DFT results

Formula & System & Functional & Remark & Indium-115 quadrupolar coupling C_Q [MHz] & Quadrupolar asymmetry parameter η$_{Q}$ \\
\hline
amorphous multicomponent oxide with In, Ga and Zn cations in a mole ratio of 10:1:1 & In atom (with a share of the trapped electrons; neighbours O at 2.15, 2.17 and 2.22 Å; nearest metal In at 2.98 Å; 1.74 Å from the defect) at an O vacancy holding one H (charge -1; as H on metal; the missing O was bonded to 4 In; nearest metals In at 1.7 Å, In at 1.9 Å, In at 2.6 Å, In at 2.6 Å and In at 4.0 Å) & HSE06 on r²SCAN geometries & such values missed their lab check, which had only other elements; a learned potential made the glass; it may ionize in a larger cell; metals trap two of the electrons, and in HSE06 such forms are almost never as stable as charge +1 & -295 & 0.66 \\